DFT results

DFT (PBEsol) predicts that CdSe (Fm-3m) has a net magnetization of 0.0 μ_B/atom.

r²SCAN+rVV10 predicts that BaP4Ru4 (Cmmm, no. 65) has a net magnetization of 0.0 μ_B/atom.

DFT (r2SCAN) gives RuTeSe (Pmn21) a net magnetization of 0.0 μ_B/atom.

r²SCAN+rVV10 predicts that C3Cl6 (Cm) has a net magnetization of 0.0 μ_B/atom.

r²SCAN+rVV10 predicts that Ba3C6Li2S4 (R-3m, no. 166) has a net magnetization of 0.0 μ_B/atom.

DFT (r2SCAN) gives SrGa2Bi2 (P63/mmc) a net magnetization of 0.0 μ_B/atom.

HSE06+D3 gives P2S6Sn (R3, no. 146) a net magnetization of 0.0 μ_B/atom.

hybrid DFT (HSE06) gives CdF2 (P42/mnm, no. 136) a net magnetization of 0.0 μ_B/atom.